Simulation summary

formula  space group  system  method  p contribution to the site's PAW-sphere spin magnetisation [electrons]
monoclinic HfO2  P21/c  Al on Hf's site next to interstitial Cu, charge +1, spin 1/2, about C1 symmetry, nucleus: O with 1 Cu at 1.90 Å, 1 Al at 2.13 Å and 2 Hf at 2.18 to 2.25 Å, 1.9 Å from the atom with the most spin  hybrid DFT (HSE06)  0.080